Computed values

Y6As2TeSe3 (C2/m) by r2SCAN+rVV10 => bulk modulus 79 GPa
NiIrCuGa (F-43m, no. 216) by DFT (r2SCAN) => bulk modulus 219 GPa
Fe3Ge2 (R-3m, no. 166) by DFT (r2SCAN) => bulk modulus 123 GPa
Au2ZnAl6 (Immm) by DFT (r2SCAN) => bulk modulus 106 GPa
Mg3Au3Ga2 (C2/m, no. 12) by DFT (r2SCAN) => bulk modulus 82 GPa
alpha-calcium nitride by DFT (r2SCAN) => bulk modulus 73 GPa
SrMg3Ga2 (C2/m) by DFT (r2SCAN) => bulk modulus 42 GPa
Mg2(O2)F5 (Cmmm) by DFT (r2SCAN) => bulk modulus 81 GPa
PrAl3(BO3)4 (C2/c) by DFT (r2SCAN) => bulk modulus 197 GPa
La2CuInSe5 (Cmc21, no. 36) by DFT (r2SCAN) => bulk modulus 70 GPa
AgTeSe2 (P4/mmm, no. 123) by r2SCAN+rVV10 => bulk modulus 72 GPa
Co3PdAl4 (P4/mmm) by DFT (r2SCAN) => bulk modulus 175 GPa
Nb3WCr8 (P3m1) by DFT (r2SCAN) => bulk modulus 201 GPa
Ca2MgPt7P3 (I-4m2, no. 119) by DFT (r2SCAN) => bulk modulus 161 GPa
CaPt2O4 (P42/mmc, no. 131) by DFT (r2SCAN) => bulk modulus 93 GPa
Sc5PS5 (C2/m) by DFT (r2SCAN) => bulk modulus 89 GPa
K4Al3Si3O12Cl sodalite by DFT (r2SCAN) => bulk modulus 80 GPa
Y2Si (Cmcm, no. 63) by DFT (r2SCAN) => bulk modulus 63 GPa
Ti2Ir3Zn2 (C2/m, no. 12) by DFT (r2SCAN) => bulk modulus 162 GPa
NdNi2As2 (P4/nmm) by DFT (r2SCAN) => bulk modulus 129 GPa
Pd3B (Pnma, no. 62) by DFT (r2SCAN) => bulk modulus 191 GPa
Eu2(CO3)3 (C2, no. 5) by DFT (r2SCAN) => bulk modulus 54 GPa
Pt4Zn3In (I4/mmm, no. 139) by DFT (r2SCAN) => bulk modulus 190 GPa
Nb4AgGaC2 (P-6m2, no. 187) by DFT (r2SCAN) => bulk modulus 177 GPa